{"compound": "aqueous Zr-O scission with the HF/H3O⁺ pair as the etchant (ZrF3-OZr(OH)3 cluster for ZrO2)", "system": "3 extra explicit H2O, [preassociated etchant] = 1 M, via initial coordination of the entering group to the metal", "method": "ωB97M-V/SMD//B3LYP-D4", "remark": "this method missed its lab check; includes the metal's uptake of water; the metal may hold too few waters; forms with a further bridge, which can be much lower, were left out", "G_rel of the reactant complex (RC) at 25 °C, with the infinitely separated reactants set to zero [kJ mol⁻¹]": -144.1, "relative Gibbs energy of TS1 (Zr-F formation, 25 °C, separated reactants taken as zero) [kJ mol⁻¹]": -104.4, "Gibbs energy change at 25 °C from the separated reactants to the first intermediate (bond uncleaved, metal bearing a new group other than water) [kJ mol⁻¹]": -180.7, "G_rel of the 2nd TS (2 H transfers, T = 25 °C, zero at isolated reactants) [kJ mol⁻¹]": -131.6, "G(INT2) − G(separated reactants) at 25 °C (bond intact, new non-aqua ligand on the metal) [kJ mol⁻¹]": -142.1, "ΔG(TS3, Zr–O cleavage) vs. separated reactants at 25 °C [kJ mol⁻¹]": -120.9}
{"compound": "aqueous-phase B–O bond-breaking reaction between HF and [B(OH)3-OH]⁻", "system": "3 extra explicit H2O, [etchant] = 1 M, dissociative mechanism", "method": "r²SCAN-D4/SMD//B3LYP-D4", "remark": "this method missed its lab check", "G_rel of the reactant complex (RC) at 25 °C, with the infinitely separated reactants set to zero [kJ mol⁻¹]": -6.3, "Gibbs energy of the first transition state relative to the separated reactants (B-O breaks, 25 °C) [kJ/mol]": -0.3, "Gibbs free energy of the intermediate (bond cleaved, nothing in its place) relative to the separated reactants at 25 °C [kJ mol⁻¹]": -38.0, "Gibbs energy at 25 °C of the second transition state, where the boron–fluorine bond forms, referenced to infinitely separated reactants [kJ mol⁻¹]": -7.1, "G_rel of the product complex (25 °C, reference: infinitely separated reactants) [kJ mol⁻¹]": -28.3}
{"compound": "Si–N bond scission by NH4⁺/HF2⁻ in water for the Si(NH2)3-N(SiH3)2 cluster model of silicon nitride", "system": "associative route in 1 M pre-associated etchant with 3 extra explicit solvent waters", "method": "r²SCAN-D4/SMD//B3LYP-D4", "remark": "this method missed its lab check", "G_rel of the reactant complex (RC) at 25 °C, with the infinitely separated reactants set to zero [kJ mol⁻¹]": 3.7, "relative Gibbs energy of TS1 (Si-F formation, 25 °C, separated reactants taken as zero) [kJ mol⁻¹]": 23.9, "ΔG for forming the first intermediate, an adduct, from the separate reactants at 25 °C [kJ mol⁻¹]": -33.4, "G_rel of the 2nd TS (2 H transfers, T = 25 °C, zero at isolated reactants) [kJ mol⁻¹]": -9.2, "G_rel of intermediate 2 (adduct, 25 °C, reference: reactants at infinite separation) [kJ mol⁻¹]": -26.5, "free energy of the Si–F bond-forming transition state TS3 relative to the isolated reactants at 25 °C [kJ mol⁻¹]": -10.8}
{"compound": "the aqueous cleavage of the Si-Ge bond of SiF3-GeH3 (a cluster model of SiGe) by water", "system": "3 further explicit waters, in pure water, associative path", "method": "LC-ωPBE-D3(BJ)/SMD//B3LYP-D4", "remark": "this method missed its lab check", "G_rel of the reactant complex (RC) at 25 °C, with the infinitely separated reactants set to zero [kJ mol⁻¹]": 24.1, "G(TS1) − G(separated reactants) for Si–O bond formation with H transfer at 25 °C [kJ mol⁻¹]": 56.5, "ΔG of the adduct intermediate with respect to the separate reactants at 25 °C [kJ mol⁻¹]": 12.5, "free energy at 25 °C of the transition state TS2 for Si–Ge cleavage with 2-fold H transfer relative to the reactants at infinite separation [kJ mol⁻¹]": 94.3, "G_rel of the product complex (25 °C, reference: infinitely separated reactants) [kJ mol⁻¹]": -72.0}